Relaxed structures from a DFT study of Re on Si's site in SiO2 (P3221)

They can include metastable forms, forms that only their symmetry keeps from distorting, and reference structures, such as a clean host or a free molecule. Many lattices were held, and may come from another functional. Learned potentials proposed many of the starting structures, and made any amorphous part.

A supercell with the defect (96 O, 1 Re and 47 Si atoms, net moment 3 μB), relaxed in HSE06:
144
Lattice="-12.2981 4.2602 0 -2.4596 -12.7805 0 7.3788 4.2602 10.8321" pbc="T T T"
Re -13.355 -6.093 0.01
Si -1.142 -1.972 0.009
Si -8.422 -6.3 0.052
O -11.517 -6.379 0.438
O -2.163 -6.036 0.521
O -6.924 -6.037 0.581
O -4.626 -1.764 0.637
O -7.077 2.485 0.637
O -4.647 -10.261 0.656
O -9.566 -1.774 0.676
O -11.998 2.562 0.671
O -12.04 -2.556 1.114
O -9.541 1.748 1.124
O -4.628 1.737 1.15
O -4.537 -6.749 1.206
O -7.088 -2.483 1.152
O -2.161 -2.469 1.157
O -2.184 -10.881 1.403
O -9.21 -6.838 1.364
Si -1.205 -6.524 1.729
Si -10.748 -6.669 1.822
Si -6.008 -6.521 1.825
Si -8.535 -2.259 1.818
Si -3.621 -2.251 1.801
Si -10.977 2.016 1.795
Si -6.074 1.996 1.801
Si -3.713 -10.689 1.889
O -1.725 -7.895 2.407
O -11.507 0.625 2.409
O -11.346 -7.989 2.52
O -6.534 -7.892 2.489
O -9.033 -3.645 2.464
O -4.13 -3.627 2.462
O -6.6 0.626 2.457
O -1.757 0.689 2.487
O -10.888 -5.45 2.881
O -1.125 -5.372 2.86
O -5.974 3.125 2.946
O -3.705 -9.56 3.041
O -5.99 -5.386 2.976
O -8.454 -1.143 2.98
O -3.563 -1.14 2.971
O 1.436 -1.141 2.965
Si -0.161 -4.274 3.543
Si -7.495 -8.534 3.619
Si -2.645 -8.482 3.603
Si -9.992 -4.304 3.579
Si -5.069 -4.235 3.626
Si -7.521 0.001 3.622
Si -2.643 -0.003 3.638
Si -9.922 4.243 3.632
O -3.508 -7.294 4.246
O -10.983 -3.203 4.214
O -1.058 -3.122 4.219
O 1.443 1.155 4.218
O -8.447 -7.413 4.273
O -6.013 -3.102 4.273
O -8.471 1.131 4.266
O -3.603 1.078 4.341
O -1.693 -9.148 4.725
O 0.755 -4.948 4.683
O -1.639 -0.622 4.739
O -9.07 -4.916 4.754
O -4.138 -4.83 4.802
O -6.564 -0.596 4.777
O -9.062 3.622 4.846
O -4.138 3.597 4.796
Si 1.275 -6.316 5.348
Si -8.538 -6.282 5.416
Si -3.606 -6.213 5.429
Si -6.063 -1.979 5.435
Si -1.105 -1.998 5.375
Si -8.537 2.228 5.447
Si 1.306 2.263 5.383
Si -3.645 2.222 5.476
O -9.55 -1.821 5.951
O 0.347 -1.755 6.027
O -7.089 -6.023 6.068
O -2.157 -5.977 6.084
O -4.604 -1.775 6.088
O -2.187 2.442 6.118
O -7.079 2.454 6.083
O 2.744 2.526 6.064
O -4.618 -6.779 6.549
O 0.296 -6.768 6.548
O -2.102 -2.489 6.537
O 0.292 1.733 6.522
O 2.766 -2.543 6.607
O -7.089 -2.428 6.595
O -7.094 6.007 6.568
O -4.64 1.742 6.654
Si -6.066 -6.534 7.206
Si -1.146 -6.518 7.217
Si -3.551 -2.296 7.197
Si -8.573 -2.206 7.175
Si 1.31 -2.244 7.23
Si -1.134 1.955 7.238
Si 3.755 2.019 7.216
Si -6.1 1.997 7.278
O -1.668 -7.908 7.842
O -3.98 -3.743 7.77
O 3.259 -7.838 7.876
O 0.755 -3.611 7.871
O -1.602 0.571 7.923
O 3.239 0.652 7.89
O -4.124 4.874 7.867
O -6.631 0.647 7.986
O 3.668 -5.267 8.256
O -5.952 -5.408 8.352
O -1.062 -5.422 8.396
O -3.474 -1.206 8.391
O 1.371 -1.103 8.37
O -1.04 3.085 8.387
O -6.044 3.165 8.387
O 3.856 3.152 8.358
Si -4.951 -4.292 8.936
Si 2.328 -8.495 9.015
Si -0.148 -4.263 9.034
Si 4.512 -4.12 9.007
Si 2.276 0.052 9.037
Si -5.059 4.26 9.03
Si -0.132 4.256 9.013
Si -2.546 -0.071 9.067
O -5.849 -3.045 9.426
O 3.593 -2.882 9.494
O 1.317 1.204 9.628
O -1.087 5.389 9.64
O 1.373 -7.377 9.669
O -1.088 -3.145 9.709
O -3.511 1.059 9.696
O -5.956 5.411 9.704
O -4.098 -4.898 10.157
O 0.795 -4.877 10.188
O -4.118 3.584 10.152
O 0.798 3.687 10.204
O 5.725 3.657 10.167
O -1.643 -0.677 10.264
O 3.164 -0.492 10.277
O 5.119 -4.684 10.386
Si 1.291 -6.265 10.829
Si 3.707 -1.92 10.797
Si -3.616 2.212 10.823
Si 1.292 2.287 10.827
Si -1.144 6.499 10.809
